Crystal, Method, Remark, Result
Cl on S's site in free-standing monolayer MoS2 (2H) under 2% biaxial compression, HSE06, not checked against measurements, ΔH_f of the neutral defect from Cl2 gas and α-S 1.39 eV
Ru substitutional at the Hf site of freestanding single-layer 1T-HfS2, r²SCAN+rVV10, "a lower bound, as the guest's own compounds aren't counted; not checked against measurements", "E_f(q = 0), Hf-rich, μ_Ru = μ(hcp Ru) 5.27 eV; E_f(q = 0), S-rich, μ_Ru = μ(hcp Ru) 0.07 eV"
Hf_ad on free-standing ML 2H-WSe2, HSE06, the same atoms are lower as another defect; not checked against measurements, neutral defect formation energy (hcp hafnium reference) 4.96 eV
intralayer interstitial Co in free-standing monolayer SnS2 (1T phase), rev-vdW-DF2, the same atoms are lower as another defect; not checked against measurements, neutral defect formation energy (hcp cobalt reference) 1.39 eV
adsorbed Sb atom (Sb_ad) on free-standing monolayer 1T-PtSe2, HSE06, depends on the cell's size; a hybrid suits the metal reservoir poorly; not checked against measurements, formation energy in the neutral charge state (μ_Sb from bulk Sb) 1.57 eV
Sb on Se's site in free-standing monolayer InSe, rev-vdW-DF2, not checked against measurements, neutral defect formation energy (solid antimony and solid selenium references) 2.02 eV
B_ad on free-standing ML 2H-WS2, rev-vdW-DF2, the same atoms are lower as another defect; not checked against measurements, formation enthalpy of the neutral defect relative to α-B 4.11 eV
Ni on Pd's site in free-standing monolayer PdSe2 (pentagonal), rev-vdW-DF2, "a lower bound, as the guest's own compounds aren't counted; not checked against measurements", "E_form of the neutral defect, Se-rich, Ni reference: fcc bulk -0.14 eV; E_form of the neutral defect, Pd-rich, Ni reference: fcc bulk 0.24 eV"
an adatom of Y on free-standing monolayer 2H-MoSe2, r²SCAN+rVV10, the same atoms are lower as another defect; not checked against measurements, neutral defect formation energy (hcp yttrium reference) 2.13 eV
an adatom of Au on free-standing monolayer arsenene (buckled honeycomb), HSE06, not checked against measurements, E^f[D^0] with fcc Au as the Au reservoir 1.77 eV
S at the Se site of a free-standing 2H-phase Janus WSSe monolayer, r²SCAN+rVV10, not checked against measurements, formation energy when neutral (from α-S and solid Se) -0.52 eV
Hf_ad on free-standing ML 2H-MoTe2, r²SCAN+rVV10, the same atoms are lower as another defect; not checked against measurements, neutral defect formation energy (hcp hafnium reference) 4.53 eV
O adsorbed on free-standing single-layer WSi2N4, r²SCAN+rVV10, not checked against measurements, neutral-state formation energy with gaseous O2 as the reference phase 0.46 eV
Te on Se's site in free-standing monolayer 1T-ZrSe2, HSE06, not checked against measurements, neutral defect formation energy (solid tellurium and solid selenium references) 0.79 eV
N substitutional at the S site of freestanding single-layer 1T-PtS2, rev-vdW-DF2, "a lower bound, as the guest's own compounds aren't counted; not checked against measurements", "neutral defect formation energy (Pt-rich, N from N2 gas) 2.49 eV; neutral defect formation energy (S-rich, N from N2 gas) 2.98 eV"
H adsorbed on free-standing single-layer GaS, r²SCAN+rVV10, the same atoms are lower as another defect; not checked against measurements, neutral-state formation energy with gaseous H2 as the reference phase 1.91 eV